Computed values

With HSE06, we obtain for the Sc-Ti-Al compound ScTiAl6 in Fm-3m (remark: doubtful: it includes the strain energy of another functional's geometry) an energy of mixing from TiAl3 and ScAl3 in the Pm-3m structure of 11.65 meV/atom.